Ge2MoCrTe6, sheet, -1% biaxial strain in its plane by GGA-PBE → net magnetic moment μ 0.60 μB/atom
Fe5Co2PtNi2 (No. 123), at 6 GPa by r2SCAN meta-GGA → net magnetic moment μ 2.06 μB/atom